Simulation summary

Calculations on W3MoO12 (Cm, no. 8) (at 7.5 GPa) with DFT (r2SCAN) yield a volume of 13.5 Å³ per atom.